{"formula": "MnIrSi", "sg": "#62", "xc": "r²SCAN", "formation enthalpy [eV per atom]": -0.71}
{"formula": "SrMgAu2Ge2", "sg": "P-3m1", "xc": "r²SCAN", "real part of the dielectric function at 633 nm": -2.5, "imaginary relative permittivity (2nk) at 633 nm": 14}